Calculated properties

At the r2SCAN+D4 level, NaBiS2 (R-3m) (on the lattice of CuBiS2) shows a lowest q = 0 optical phonon frequency ν<sub>opt</sub> (minus sign if imaginary) of -161.4 cm-1, an orientationally averaged electronic relative permittivity ε<sub>r</sub>,∞ of 6.828, a direction-averaged n(0) of 2.613 and a refractive index difference n<sub>e</sub> − n<sub>o</sub> of -1.005.
At the HISS level, Sr2YLaIr (P4/mmm) shows a lowest q = 0 optical phonon frequency ν<sub>opt</sub> (minus sign if imaginary) of 49.76 cm-1.
At the mTASK level, RaPbSeO<sub>6</sub> (P312) (lattice fixed to that of RaPbTeO<sub>6</sub>) shows a theoretical min. direct gap of 2.194 eV.
According to DFT (PBEsol), Ta<sub>2</sub>GeC (R3m) has an E<sub>form</sub> of -0.55 eV atom⁻¹.
According to PET-OMAD-S (machine-learned potential), CaLiScIn (F-43m) has a Hill shear modulus of 25.63 GPa, an E<sub>Hill</sub> of 63.55 GPa, a second-order elastic constant C<sub>11</sub> of 60.97 GPa, a second-order elastic constant C<sub>12</sub> of 30.63 GPa, a second-order elastic constant C<sub>44</sub> of 36.41 GPa and a ν<sub>VRH</sub> of 0.240.
According to r2SCAN meta-GGA, PbLaO2F (P21/m) has a hole effective mass (harmonic mean over directions) of 1.249 mₑ, a Hill shear modulus of 21.30 GPa, an E<sub>Hill</sub> of 54.95 GPa, a ν<sub>VRH</sub> of 0.290 and a polycrystalline longitudinal sound velocity of 3.290 km/s.
At the r2SCAN-L level, ordered ScTe<sub>0.5</sub>Se<sub>0.5</sub> (P-6m2) shows a volume of 23.0 Å³ per atom.
According to DFT (PBEsol), tetragonal WO<sub>3</sub> (P4/ncc) (+1.5% [110] uniaxial strain) has a lowest q = 0 optical phonon frequency ν<sub>opt</sub> (minus sign if imaginary) of -195.6 cm-1.
At the DFT (PBEsol) level, Pt<sub>8</sub>Pd<sub>3</sub>Au (C2/m) shows an E<sub>form</sub> of -0.01 eV atom⁻¹.
At the GFN1-xTB (tight binding) level, In<sub>4</sub>PAs<sub>2</sub>Sb (P-42m) shows a volume of 29.1 Å³ per atom.
According to HSE06 hybrid DFT, HfZr<sub>4</sub>WN<sub>6</sub> (P3m1) has an average DOS within approximately ±0.4 eV of the Fermi level of 0.250 states/eV per atom.
At the DFT (PBEsol) level, Ni2SnPbO6 (R3) shows an average DOS within approximately ±0.4 eV of the Fermi level of 0.418 states/eV per atom, a spin polarisation near the Fermi level of 4.87 %, a maximum phonon frequency at Γ (simulation cell) of 551.8 cm-1 and a largest on-site spin moment of 1.525 Bohr magnetons.